Computed values

Within DFT (r2SCAN), Hf$_{2}$FeCaN$_{4}$ in #63 is found to have an E$_{f}$ of -1.42 eV atom⁻¹.
TiNb$_{3}$P$_{6}$O$_{24}$ in #1 was studied in r2SCAN+U, where its E$_{f}$ equals -2.75 eV atom⁻¹.
CuW$_{4}$Ta$_{5}$ in #123 was studied in DFT (r2SCAN), where its E$_{f}$ equals -0.04 eV atom⁻¹.
AlInBeSe$_{4}$ in #82 was studied in DFT (r2SCAN), where its E$_{f}$ equals -0.88 eV atom⁻¹.
CuMgLa in #51 was studied in DFT (r2SCAN), where its E$_{f}$ equals -0.16 eV atom⁻¹.
Bi$_{3}$BaSb in #2 was studied in r2SCAN+rVV10, where its E$_{f}$ equals -0.42 eV atom⁻¹.
Within DFT (r2SCAN), Bi$_{2}$SrBa$_{3}$O$_{9}$ in #164 is found to have an E$_{f}$ of -2.17 eV atom⁻¹.
Within r2SCAN+rVV10, Au$_{2}$CdI$_{4}$ in #82 is found to have an E$_{f}$ of -0.20 eV atom⁻¹.
WYSr$_{2}$O$_{6}$ in #12 was studied in r2SCAN+U, where its E$_{f}$ equals -3.14 eV atom⁻¹.
TiBi$_{2}$Tl$_{3}$Te$_{6}$ in #12 was studied in r2SCAN+rVV10, where its E$_{f}$ equals -0.44 eV atom⁻¹.
Within r2SCAN+rVV10, C$_{30}$H$_{24}$CoN$_{4}$O$_{14}$ in #2 is found to have an E$_{f}$ of -0.33 eV atom⁻¹.
Within DFT (r2SCAN), Ag$_{2}$Sr$_{5}$ in #15 is found to have an E$_{f}$ of -0.17 eV atom⁻¹.
FeNi$_{8}$S$_{8}$ in #225 was studied in DFT (r2SCAN), where its E$_{f}$ equals -0.46 eV atom⁻¹.
Within DFT (r2SCAN), PtRh$_{3}$Ru$_{3}$ in #176 is found to have an E$_{f}$ of 0.03 eV atom⁻¹.
Within DFT (r2SCAN), La2AuIn2 in C2/m is found to have an E$_{f}$ of -0.74 eV atom⁻¹.
Within DFT (r2SCAN), Rh$_{7}$La$_{3}$P$_{4}$ in #12 is found to have an E$_{f}$ of -1.06 eV atom⁻¹.